With ωB97X-D3(BJ), we obtain for the transition state of the gas-phase abstraction Al(CH3CH(CH3)O)(CH3)2 + O → Al(CH3CH(CH2)O)(CH3)2 + OH (on the S = 1 surface) a C···H separation in the bond undergoing cleavage of 1.25 Å, a Mayer bond order (MBO) of the C–H bond being broken of 0.63, a length of the developing oxygen–hydrogen bond of 1.29 Å and an O–H Mayer bond order (forming bond) of 0.36.
Calculations on the reactant complex of the gas-phase abstraction Rh(Me-amd)(CO)2 + NH2 → Rh(CH3NC(CH3)NCH2)(CO)2 + NH3 (doublet; Me-amd: N,N'-dimethylacetamidinate) with ωB97X-D3(BJ) yield a distance between the C and H atoms whose bond is broken in the reaction of 1.10 Å, a Mayer bond order of the C–H bond broken in the reaction of 0.94, a r(N–H) for the bond made in the reaction of 2.85 Å and a Mayer bond order (MBO) of the N–H bond created during the reaction of 0.00.
With ωB97X-D3(BJ), we obtain for the transition state of the gas-phase abstraction Co(Me-amd)2 + CH3 → Co(CH3NC(CH2)NCH3)(Me-amd) + CH4 (quintet path; Me-amd: N,N'-dimethylacetamidinate) a C···H separation in the bond undergoing cleavage of 1.31 Å, a Mayer bond order (MBO) of the C–H bond being broken of 0.55, a length of the developing carbon–hydrogen bond of 1.39 Å and a C–H Mayer bond order (forming bond) of 0.51.
Calculations on the gas-phase abstraction Rh(EtCp)(chd) + OH → Rh(cyclo[CH2CHCHCHCHCH])(EtCp) + H2O (chd: 1,3-cyclohexadiene) with ωB97X-D3(BJ) yield a reacting C-H bond length in reactant 1 of 1.11 Å, a Mayer bond index for the C-H bond that reacts in the first reactant of 0.94, a Hirshfeld charge q_Rh in reactant 1 of 0.33 e and a reaction-centre C charge in the first reactant by Hirshfeld partitioning of -0.08 e.